## Sn₂PbCaTe₂S₂ (Imma, no. 74)
MACE-MPA-0 (machine-learned potential) results
remark: doubtful: the cell and its end members may not have kept one structure
energy of mixing ΔE_mix (reference states: CaPbSn₂Te₄ and CaPbSn₂S₄, both in space group Imma): 75.65 meV per atom

## TaZrSr₂O₆ (Fm3̄m, no. 225)
DFT-HSE06 results
bulk elastic modulus: 183 GPa

## Rh₂YCeP₂ (Pc, no. 7)
HISS results
theoretical Eg: 0.00 eV

## MnScGe (P6̄2m, no. 189), (101̄0) surface plane, 16.9 Å slab
DFT-PBEsol results
surface energy σ: 2.06 J/m2